compound, system, theory, excess potential energy over the defect-free crystal at t = 257.78 fs [eV]
BN, "recoiling B atom, hexagonal BN structure, bonded to 3 N, 192-atom cell at 0 K, at r2SCAN+rVV10's lattice, kicked along [-1 0.31 0.69 0.57], 47° from pointing at a bonded neighbour, on a line that passes 0.8 Å from the N atom 4.0 Å ahead, one trajectory after a recoil of 42.8 eV", r²SCAN molecular dynamics, 23.81